DFT results

formula; space group; system; method; result
monoclinic WNa3Cs2As3Se; P21/c, #14; (0 1 0) face; r2SCAN; specific surface energy 0.21 J/m2
orthorhombic zirconium digermanide; Fddd, #70; -; r2SCAN; "smallest principal value of the plasma frequency tensor 5.25 eV; ħω_p (largest principal component) 5.72 eV; unscreened plasma frequency along a 5.39 eV; b-axis plasma frequency 5.72 eV; Drude plasma frequency for E ∥ c 5.25 eV; root mean square Fermi velocity 7.87 10⁵ m/s"